ordered Sn$_{0.25}$Ge$_{0.75}$Te (Pmn2$_1$), (110) surface plane, outermost layer half a plane of Te, subsurface Ge by r2SCAN+rVV10 → Δz of surface Te (positive away from the slab center) -0.01 angstrom
InAgTeS (Cc), Sm on the Ag site, in the growth that favours it most by r2SCAN+rVV10 with HSE06 band edges (remark: further charges may be stable) → formation energy ΔE$_f$ with the Fermi level at the center of the bandgap 2.18 eV
rosiaite-type MnSb$_2$O$_6$, (10$\bar{1}$1) surface plane, outermost layer O, subsurface O and Sb, from the bulk band edges by r2SCAN+U → VBM depth below vacuum 7.27 eV
La$_2$Bi (I4/mmm), (101) surface plane, outermost layer half a plane of La, subsurface La and Bi by r2SCAN+rVV10 → half the trace of the surface stress tensor (tensile positive) 0.9 N/m
Rb$_3$Ac$_2$BiS$_6$ (C2/m), substitutional Sn impurity at the Bi site (Sn$_{Bi}$) by r2SCAN+rVV10 with HSE06 band edges → unpaired electron count at charge +1 0.00, unpaired electron count at charge 0 1, unpaired electron count at charge -1 0.00
AgAuP3 (C2/m), (111) surface, ending in half a plane of Ag over P by r²SCAN → half the trace of the surface stress tensor (tensile positive) 0.5 N/m
Y$_3$ScO$_6$ (R$\bar{3}$), (10$\bar{1}$1) surface plane, outermost layer half a plane of Y, subsurface O, from the bulk band edges by r²SCAN → VBM depth below vacuum 5.58 eV
SrZnPF (P4/nmm), vacancy on the Sr sublattice (V$_{Sr}$) by HSE → acceptor ionization energy (0/-1) 0.05 eV, acceptor level (0/-1) below E$_c$ 1.66 eV, double acceptor level (-1/-2) above E$_v$ 0.20 eV, double acceptor level (-1/-2) below E$_c$ 1.51 eV